Mg4In3N (space group P-3m1, #164) / DFT (r2SCAN) / line resistivity at 8 nm linewidth and 300 K (square cross-section, r2SCAN): 21.7 micro-ohm cm
Sr2Mn2OSe2F2 (space group I4/mmm) / DFT (r2SCAN) / average volume per atom: 18.0 Å^3/atom
Cs4PtH4 (space group Pmmm, #47) / r²SCAN+rVV10 / computed bandgap energy: 0.00 eV
KLiZnO2 (space group C2/m, #12) / DFT (r2SCAN) / largest principal effective mass of holes: 27.6 m0 / splitting between the top two valence bands at the VBM: 0.06 eV / minimum energy separation to the next conduction band for states near the CBM: 2.48 eV / closest approach in energy of the top valence band to the next lower band around the VBM: 0.00 eV / splitting between the spin-up and spin-down conduction band minima: 0.00 eV / energy separation between the VBM and the opposite-spin valence band edge: 0.00 eV